Calculated properties

Si2GeSn (space group #25), vanadium on the Si site (next to 2 Si and 2 Sn), under -2.4% of biaxial strain in the (001) plane ({001} on the underlying tetragonal axes), 1 in 16 by DFT (PBEsol) (remark: doubtful: it includes the strain energy of another functional's geometry) -> substitution energy E_sub 2.51 eV
Co2LiO4 (space group #10), neutral Co monovacancy (V_Co) (site 1 of 2), 28-atom cell, from the pure elements by DFT (PBE) -> E_form 3.62 eV
(0001)-oriented Ga2InAu2 surface (space group #194), 12.8 Å film by DFT (LDA) (remark: doubtful: it includes the strain energy of another functional's geometry) -> E_surf 1.00 J m-2
NiAuIn2 (space group C2/m), Pt substituting for Ni (next to 2 Au, 6 In and 2 Ni), 11.1% Pt by DFT (PBEsol) -> cell parameter a 10.85 Å, lattice parameter b 9.043 Å, length of lattice vector c 5.455 Å, doped-site bond distance d_avg, averaged over the 10 nearest neighbours 2.768 Å, relative change in volume per atom 0.977 %
AlMoB MAB phase, neutral Mo monovacancy (V_Mo), 30-atom cell, from the pure elements by rSCAN (remark: doubtful: it includes the strain energy of another functional's geometry) -> E_form 2.84 eV
Sn3HfO8 (space group #10), N on the O site (N_O) (site 3 of 4), 12.5% N by DFT (r2SCAN) -> net spin magnetic moment per cell 1 μB, max. atomic spin moment m_s 0.622 μB
(11-20)-oriented Bi2ZrSr surface (space group #166), 8.6 Å film by optB88-vdW -> E_vac − E_CBM 3.85 eV
FeB-type TiSi (space group Pnma), (001) surface, 7.5 Å film by DFT (PBEsol) (remark: doubtful: it includes the strain energy of another functional's geometry) -> E_surf 2.70 J m-2
YScTa2O8 (space group P2) by DFT (PBEsol) -> volume 12.0 Å3/atom
Cu2SrO2 (space group #70), Ba on the Sr site (Ba_Sr), 1 in 6 by DFT (PBE) -> substitution energy E_sub 0.13 eV
SrCaTi2O6 (space group I-42m), Ba substituting for Sr, 1 in 4 by rSCAN (remark: doubtful: it includes the strain energy of another functional's geometry) -> substitution energy E_sub 0.56 eV
(10-10)-oriented hexagonal zinc monosulfide surface, 6.6 Å film by DFT (PBEsol) -> valence band maximum below the vacuum level 5.97 eV [expt.: ZnS (phase not stated): ionisation energy = 7.5 eV]